Compound  Case  Functional  Remark  net growth per cycle of copper at a deposition temperature of 100 °C [atoms/nm²]  net growth per cycle of copper at a deposition temperature of 200 °C [atoms/nm²]  net growth per cycle of copper at a deposition temperature of 300 °C [atoms/nm²]  net growth per cycle of copper at a deposition temperature of 400 °C [atoms/nm²]
thermal, non-plasma ALD of copper films on Cu(111) from Cu(dmap)2 and N2O in sequence  doses: 10 Pa for 2 s then 100 Pa for 10 s, with 5 s purges, dmap: 1-dimethylamino-2-propoxide  a mean-field microkinetic model on RPBE//rev-vdW-DF2 (worse than guessing on published processes)  this model missed its lab check; deposition by the precursor itself is probably false at low temperatures; the precursor already loosens a ligand as it lands; the model has no sink for the precursor's carbon, so any that stays limits growth; saturation is unsure, as dense layers rebuild the surface; no growth of Cu; that may be false, as this functional puts deposition too far uphill  0.00  0.00  0.00  0.00